Formula & Space group & Method & Result \\
\hline
CaCrSe4 & I41/amd, tetragonal & r²SCAN & density of states within about 0.4 eV of the Fermi level 0.307 states/eV per atom \\
intermetallic CoOsAl$_{2}$ & P4/mmm & LDA & density of states within about 0.4 eV of the Fermi level 0.673 states/eV per atom; energy of mixing from OsAl and CoAl in the Pm-3m structure 23.70 meV/atom \\
magnesium silver gold antimonide (Mg$_{2}$AgAuSb$_{2}$) & P$\bar{4}$m2 & WC & density of states within about 0.4 eV of the Fermi level 0.154 states/eV per atom \\
niobium vanadium boride (NbV$_{2}$B$_{6}$) & R$\bar{3}$m & WC & density of states within about 0.4 eV of the Fermi level 0.435 states/eV per atom \\